Within r²SCAN, Zn-site-doped ZnO (P63mc, [Ce]/([Ce]+[Zn]) = 2.78%, N_Ce = 1.2×10²¹ cm⁻³) (periodic array of neutral dopants, at the undoped r2SCAN lattice, lowest competing form, site symmetry 3m) (remark: not checked against measurements) is found to have an energy relative to the preferred form with site symmetry m of 0.04 eV, a mean bond distance between the cerium atom and its first neighbours of 2.216 Å, a smallest interatomic separation between Ce and its nearest neighbors (NN) of 2.206 Å, a maximum Ce–ligand bond length of 2.246 Å, a Ce displacement from the substitutional site of 0.01 Å and a total magnetic moment per dopant of 0.94 μB.

Within PBEsol ΔSCF on r²SCAN+rVV10 geometries, a C atom (in C5H4; bonded to 2 C, and to 2 Ir of the surface) of the adsorbed product of the step C5H5* → C5H4* + H* (earlier: Cp is adsorbed alone) on bare (111)-oriented iridium surface (coverage 0.98 per nm²) (remark: its lab check passed, but had no case like this; the product may have lower forms) is found to have a C 1s BE (vs. E_F, one-point calibration to experiment) of 284.31 eV.

The reaction O-H* + SiF4 → O-SiF3* + HF (first ligand exchange) on hydroxylated α-Al2O3(0001) surface with 15.3 nm⁻² of bridging OH (1.37 nm² cell) was studied in r²SCAN+rVV10 (remark: not checked against measurements; includes a rearrangement of the surface), where its adsorption energy prior to reaction (negative values indicate binding) equals -0.90 eV.

Within r²SCAN, missing O atom with 2 F atoms added, near the boundary of amorphous HfO2 on amorphous In2O3 (2.0 Å into the amorphous HfO2 from interface 1) (remark: one site in one model; a lower state of another sort isn't counted; a lower structure may be missing; its depth differs with its charge; not checked against measurements) is found to have a binding energy of 2 F atoms relative to separate interstitials 5.1 Å into amorphous HfO2 (positive if bound), Fermi level in the middle of the amorphous In2O3 band gap of 3.28 eV and a binding energy, positive = bound, referenced to 2 separate F interstitial atoms 5.1 Å into the amorphous HfO2, at E_F = E_C(a-In2O3) of 3.28 eV.

Within LAK on r²SCAN geometries, an O atom (bonded to 2 Ga and 1 Zn; 3.90 Å from the defect) at an O vacancy (charge +2; the missing O was bonded to 3 Ga; nearest metals Ga at 2.0 Å, Ga at 2.5 Å, Ga at 3.1 Å, Ga at 3.5 Å and Ga at 3.5 Å) in amorphous gallium-zinc oxide (2:1 Ga:Zn) (remark: such values missed their lab check; a learned potential made the glass) is found to have a ¹⁷O quadrupolar coupling constant C_Q of 4.77 MHz.

The reaction O-SnI3* + H2O → O-SnI2(OH)* + HI (co-reactant's ligand exchange; following O-H* + SnI4 → O-SnI3* + HI; the grafted Sn is bonded to one O of the surface) on hydroxylated α-cristobalite SiO2(101) (single silanols, 4.9 OH/nm²) (1.63 nm² cell) was studied in r²SCAN+rVV10 (remark: this method missed its lab check on barriers; the saddle may be that of another motion), where its reaction barrier with respect to the adsorbed initial state equals 1.14 eV, its energy of the transition state with respect to the infinitely separated reactants equals 0.26 eV, its reverse energy barrier starting from an intermediate equals 0.24 eV and its effective barrier with desorption included (largest climb from any state to a later one along the reaction path) equals 1.49 eV.

a short-circuited Pt(111)/wurtzite Al0.67Sc0.33N(0001)/Pt(111) capacitor (8 cation planes thick, ordered alloy with zigzag chains of the rarer cation, fcc Pt strained to fit the film, abrupt single-domain model, polarized from bottom to top, with one added H atom in the layer of cation plane 7 from the bottom, one per 55 Å², neutral cell, planes counted from the interface that the polarization points away from) was studied in r²SCAN+rVV10 (remark: not checked against measurements), where its band shift ΔE in cation layer 7 (defective minus pristine, Fermi levels aligned) equals -0.64 eV and its band shift ΔE in cation layer 8 (defective minus pristine, Fermi levels aligned) equals -0.25 eV.

The band of the C-H stretch of CH3 bonded to N (the 2nd highest in wavenumber of 7 such; 2 modes per cell) at the reacting site after the step Ta(NMe2)5 → Ta(NMe2)4* + NMe2* on Ru(0001) with no preadsorbed species (1.0 nm² cell) was studied in r²SCAN+rVV10 (remark: such values missed their lab check in r2SCAN+rVV10; the product may have lower forms), where its intensity-weighted average harmonic wavenumber equals 3111 cm-1, its band position with Morse anharmonic correction equals 2984 cm-1 and its harmonic freq. (deuterated, H → D) equals 2296 cm-1.

Within optB88-vdW//rev-vdW-DF2, the decomposition of surface-bound MoOCl4 to surface-bound MoCl4 and O on Mo(321) with 5.4 coadsorbed Si atoms per nm² (1.11 nm² cell) (remark: the same calculation in rev-vdW-DF2 missed its lab check on clean surfaces' barriers; it may split as it lands; the barrier may be too high, as the path starts above the reactants' lowest state; further bonds break past the saddle) is found to have an activation energy from the adsorbed reactant of 0.56 eV.

Within r²SCAN, an Ga atom dissolved interstitially in amorphous Ta2O5 (charge +1, mean over cells' lowest sites) (remark: this method missed its lab check; a learned potential made the glass) is found to have a NN distance around Ga of 2.02 Å.

An In atom (bonded to 6 O; 2.77 Å from the defect) at interstitial H (charge +1; as a hydroxyl; nearest metals In at 2.6 Å, In at 2.6 Å, In at 2.6 Å, In at 2.8 Å and In at 3.2 Å) in amorphous indium-gallium oxide (3:1 In:Ga) was studied in r²SCAN (remark: such values missed their lab check, which had only other elements; a learned potential made the glass; includes a lasting rearrangement of the glass; the sign means little, as η is near 1), where its C_Q(¹¹⁵In) equals -118 MHz and its asymmetry parameter η of the electric field gradient tensor equals 0.94.

The reaction Al* + F* + HCl(g) → AlCl* + HF(g) at a top Al atom (originally bonded to 6 F) on six-coordinate site of α-AlF3(01-12) (1.92 nm² cell) was studied in HSE06-D3(BJ)//r²SCAN+rVV10 (remark: not checked against measurements), where its reaction energy of the ligand's uptake equals 0.25 eV.

Within LAK on r²SCAN geometries, an O atom (bonded to 2 In and 2 Zn; 2.90 Å from the defect) at an O vacancy holding one H (charge -1; as H on metal; the missing O was bonded to 4 Zn; nearest metals Zn at 1.9 Å, Zn at 1.9 Å, Zn at 2.0 Å, Zn at 2.5 Å and In at 3.0 Å) in amorphous In-Zn oxide (In:Zn = 1:5) (remark: such values missed their lab check; a learned potential made the glass; it may ionize in a larger cell; metals trap two of the electrons, and in HSE06 such forms are almost never as stable as charge +1; the sign means little, as η is near 1) is found to have a ¹⁷O quadrupolar coupling constant C_Q of 2.18 MHz.

The reaction Si-O + HCl → Si-Cl + H-O of one molecule with one Si-O bond in amorphous SiOCN with 11 at.% H (Si40O40N18C10H14 model) (at one 1.62 Å bond picked as typical, with the attacked Si bonded to 3 O and 1 N, and the leaving O to 2 Si at an angle of 120° to the bond) was studied in PBE0-D3(BJ) on r²SCAN+rVV10 geometries (remark: the same calculation in r2SCAN+rVV10 missed its lab check on reaction energies; the glass is a bond-switching model; the attacked bond doesn't fully break), where its Δ_rE relative to the infinitely separated molecule and glass, negative if exoergic equals 1.37 eV.

outward migration of nitrogen at Ti(0001) (1.9 N atoms/nm², from its most stable site up to 2.15 Å deep to that on the surface) was studied in BEEF-vdW on rescaled rev-vdW-DF2 geometries (remark: the same calculation in rev-vdW-DF2 missed its lab check; magnetic, but relaxed without spin), where its overall activation barrier E_a (not ZPE-corrected) equals 1.08 eV.

Within binary-encounter-Bethe (BEB) theory on G0W0 levels//ωB97X-D3(BJ), gaseous NiHI (name: hydridoiodonickel) (remark: not checked against measurements) is found to have an electron-impact total ionization cross section (TICS) at 10 eV of 0.0931 Å², an electron-impact total ionization cross section (TICS) at 12 eV of 1.02 Å², an electron-impact total ionization cross section (TICS) at 15 eV of 2.61 Å², an electron-impact total ionization cross section (TICS) at 20 eV of 4.74 Å², an electron-impact total ionization cross section (TICS) at 30 eV of 7.31 Å² and an electron-impact total ionization cross section (TICS) at 50 eV of 8.99 Å².